Computed values

Q: What does TASK give for an O vacancy near the interface of amorphous Al2O3 on ZnO(11-20) (3.9 Å into the ZnO from interface 2, at a site bonded to 4 Zn) (remark: one site in one model; a metastable level in HSE06; the same calculation in HSE06 missed its lab check)?
A: The thermodynamic charge transition level ε(+2/+1) referenced to the ZnO valence band maximum is 0.87 eV and the thermodynamic charge transition level ε(+1/0) referenced to the ZnO valence band maximum is 0.22 eV.